Simulation summary

## amorphous HfO2 with a surface OH density of 6.7 nm⁻², N atom (in C12H29N3Ta; bonded to 2 C and Ta; one of 2 alike) of the adsorbed product of the step O-H* + Ta(NtBu)(NEt2)3 → O-Ta(NtBu)(NEt2)2* + HNEt2, adsorbate coverage of 0.84 per nm²
PBEsol ΔSCF on r²SCAN+rVV10 geometries results
remark: not checked against measurements; one small patch, and a learned potential made the glass; the product may have lower forms
N 1s core-level shift relative to N bonded to 2 C and Ta in gas-phase Ta(NtBu)(NEt2)3: -1.06 eV

## SiO2 on GaN(1-100), N atom (bonded to 1 Si at 1.76 Å and 3 Ga at 1.92 to 2.02 Å; 2.0 Å from the defect's centre; 0.9 Å into the GaN from the interface) at a Ga dangling bond (backed by three N) (charge 0; spin moment 1 μB; 0.6 Å into the GaN from the interface) in a stack
HSE06 ΔSCF results
remark: atoms' shifts narrowly missed their lab check; one small model of the interface; the mean of any spin-split line
ΔEB(N 1s) relative to the same atom in the defect-free system: -0.08 eV

## clean monoclinic ZrO2(-111) surface, N atom (bonded to 2 C and Zr, and to Zr of the surface; one of 3 alike) of intact adsorbed ZrCp(NMe2)3, adsorbate coverage of 0.75 per nm²
r²SCAN ΔSCF on r²SCAN+rVV10 geometries results
remark: not checked against measurements
N 1s BE shift relative to the average over 3 N atoms with 2 C and one Zr neighbor in free ZrCp(NMe2)3 molecules: 0.48 eV
initial-state part of the N 1s shift (relative to N bonded to 2 C and Zr in gaseous ZrCp(NMe2)3, a mean over 3 such atoms): 1.62 eV
final-state (screening) part of the N 1s shift (relative to N bonded to 2 C and Zr in gaseous ZrCp(NMe2)3, a mean over 3 such atoms): -1.14 eV

## Ge(111), with one H on each top Ge atom, N atom (in C6H18HfN3; bonded to 2 C and Hf; one of 3 alike) of the adsorbed product of the step Ge-H* + Hf(NMe2)4 → Ge-Hf(NMe2)3* + HNMe2, coverage 0.80 per nm²
HSE06 ΔSCF on r²SCAN+rVV10 geometries results
remark: not checked against measurements; the product may have lower forms
core-level shift (CLS) of N 1s referenced to the N atom with 2 C and one Hf as nearest neighbors in an isolated Hf(NMe2)4 molecule: 0.03 eV

## clean Cu(111), N atom (bonded to 2 C and Si; one of 3 alike) of intact adsorbed SiH(NMe2)3, adsorbate coverage of 1.14 per nm²
r²SCAN ΔSCF on r²SCAN+rVV10 geometries results
remark: not checked against measurements; the hole is probably overscreened in this small cell
chemical shift ΔEb of the N 1s core level, vacuum-referenced by adding the adsorbate-free surface's work function, relative to N bound to 2 C and Si in an isolated HSi(NMe2)3 molecule: -0.01 eV

## Al2O3 film on the GaN(0001) substrate, N atom (bonded to 3 Ga at 1.84 to 1.85 Å; 2.2 Å from the defect's centre; 6.3 Å into the GaN from the interface at the N face (000-1) of GaN) at a Ga vacancy (charge -2; spin moment 1 μB; 4.2 Å into the GaN from the interface at the N face (000-1) of GaN) in a stack
HSE06 ΔSCF results
remark: atoms' shifts narrowly missed their lab check; one small model of the interface; the glass has partly ordered; the mean of any spin-split line
EB(N 1s) − ⟨EB⟩(N 1s inside defect-free GaN): -2.14 eV

## amorphous InGaZnO4 with a surface OH density of 6.9 nm⁻², N atom (in C12H33N4Zr; bonded to 2 C and Zr, and to Ga of the surface) of reacted Zr(NEtMe)4 (turned into C12H33N4Zr (with H from the slab, on Ga and O)), adsorbate coverage of 0.43 per nm²
HSE06 ΔSCF on r²SCAN+rVV10 geometries results
remark: not checked against measurements; one small patch, and a learned potential made the glass; the surface is metastable, as it has a lower form; other products may be lower
ΔEB(N 1s) relative to N bound to 2 C and Zr in TEMAZr vapor: 0.44 eV

## clean Mo(110), N atom (in C8H20N2Si; bonded to 2 C and Si) of reacted SiH2(NEt2)2 (split into C8H21N2Si (on Mo) and H (on Mo)), adsorbate coverage of 0.65 per nm²
r²SCAN ΔSCF on r²SCAN+rVV10 geometries results
remark: not checked against measurements; other products may be lower
core-level N 1s binding-energy shift (relative to N bonded to 2 C and Si in gaseous SiH2(NEt2)2, after adding the adsorbate-free surface's work function): -0.74 eV
initial-state part of the N 1s shift (relative to N bonded to 2 C and Si in gaseous SiH2(NEt2)2, after adding the adsorbate-free surface's work function): 1.19 eV
final-state (screening) part of the N 1s shift (relative to N bonded to 2 C and Si in gaseous SiH2(NEt2)2, after adding the adsorbate-free surface's work function): -1.93 eV